DFT results

Compound  Symmetry  Functional  Remark  Formation enthalpy [eV per atom]
trigonal Au2In2Sn  #156  TM  doubtful: it includes the strain energy of another functional's geometry  0.00